First-principles data

| Formula | System | Method | Remark | Result |
|---|---|---|---|---|
| a free-standing (0001) film of 6 cation layers cut from wurtzite (P63mc) AlN | 2×2 cell, with 3 × (NH2⁻ added on the positive face and H⁺ added on the negative face) per 33 Å² cell | r2SCAN+rVV10 | not checked against measurements | longitudinal surface stress along the 6.20 Å edge of the surface cell (negative if compressive) 0.77 N/m; τ⊥ (surface stress normal to the 6.20 Å cell edge, tension positive) 1.45 N/m; magnitude of the surface shear stress along the 6.20 Å cell edge 0.58 N/m |
| h-boron nitride | V_N defect, at the measured lattice, charge 0, spin 1/2, about Cs symmetry, nucleus: B with 2 N at 1.46 to 1.48 Å, 2.42 Å from the atom with the most spin, mean of 2 alike | r2SCAN on HSE06 geometries | in a test radical the isotropic part was over 25% off the all-electron value | a_iso(¹¹B) 57.6 MHz; axial part b of the boron-11 hyperfine tensor (where A∥ = a + 2b) 12.4 MHz |